First-principles data

1. NaVSe2 (space group R-3m): RPBE electronic density of states near the Fermi level (within about 0.2 eV) 1.084 states/eV per atom, average Fermi velocity 0.904 10⁵ m/s, spin polarisation near the Fermi level 100 %, largest local spin magnetic moment μ_spin 1.870 μ_B
2. In2Ga2AlSb5 (space group R3m), ε_biax = +1.5% in the (0001) plane, all other strains zero: DFT (PBE) mean distance to the closest neighbouring atom 2.759 Å, min. Ga–1NN distance 2.706 Å, longest center-to-vertex distance in the Ga coordination polyhedron 2.776 Å
3. TlVF4 (space group C2/c): PBE+U largest local spin magnetic moment μ_spin 1.900 μ_B
4. La2ScAlO6 (space group P4/mmm): DFT (PBE) electron effective mass m* 0.61 m_0
5. ScGaIn2O6 (space group R3), +3.6% [11-20]/[0001] shear strain: DFT (PBEsol) mean distance to the closest neighbouring atom 2.026 Å, min. Ga–1NN distance 1.958 Å, longest center-to-vertex distance in the Ga coordination polyhedron 2.136 Å
6. NaBe2Ge2 (space group P4/nmm): DFT (PBE) (remark: doubtful) electronic density of states near the Fermi level (within about 0.2 eV) 0.263 states/eV per atom
7. cubic Rb3Bi, -0.75% [111] uniaxial strain: SCAN strain energy 0.223 meV atom⁻¹, uniaxial stress (tension positive) -0.200 GPa
8. InCu7O4 (space group C2/m), +1% [001] uniaxial strain: DFT (PBE) atomic volume 14.7 A^3/atom